MoNiPt4Si5W (Pm, no. 6) by AM05 (remark: doubtful: it includes the strain energy of another functional's geometry) -> Mo2Pt4NiSi5–W2Pt4NiSi5 mixing energy (Pm endmembers as reference) -4.442 meV/atom